Simulation summary

DFT (r2SCAN) run on La3Pd2Zn9 [Immm] finished: C44 = 23.6 GPa, C55 = 35.4 GPa, C66 = 40.1 GPa